Computed values

crystal & space group & case & functional & remark & isotropic ²⁷Al hyperfine coupling a [MHz] & axial ²⁷Al hyperfine coupling b (A∥ = a + 2b) [MHz] \\
\hline
wurtzite AlN & P63mc & Be on Al's site next to Li on Al's site, charge -1, spin 1, about C1 symmetry, nucleus: Al with 4 N at 1.87 to 1.91 Å, 4.64 Å from the atom with the most spin & HSE06 & the isotropic part lacks core polarization & -13.3 & 0.51 \\
α-aluminum(III) oxide & R-3c & hafnium–vacancy defect pair (Hf(Al)–Va(O)), charge -1, spin 1, about C1 symmetry, nucleus: Al with 5 O at 1.83 to 2.07 Å, 2.65 Å from the atom with the most spin, mean of 2 alike & DD-PBE0 on HSE06 geometries & the ground state is unsure; the isotropic part lacks core polarization & 150 & 8.61 \\